The (312) surface of DyV2Ga4 (I4/mmm) was studied in DFT-r2SCAN, where its surface energy per unit area equals 1.48 J/m2.
The (33-1) surface of Mg3 Se1 Te2 (Cc) was studied in DFT-r2SCAN, where its surface energy per unit area equals 0.42 J/m2.
Within r2SCAN+rVV10, B1 aluminium antimonide is found to have a ρ_calc of 5.31 g/cm3, a cohesive energy (E_coh) of 3.24 eV/atom and a Fermi-level density of states of 0.50 per eV per atom. In experiments on AlSb (cubic, F-43m), the density is 4.26 g/cm³ (298 K). In experiments on AlSb (zincblende, F-43m), the cohesive energy is 694 kJ/mol (298 K, atomization enthalpy from thermochemical data).
Within r2SCAN+DMFT at 600 K, orthorhombic calcium ferrate(IV) is found to have a share of the density of states projected onto magnetic ions at the poorer gap edge in dynamical mean-field theory (0 if there is no gap or a wide band sets it) of 0.00 %.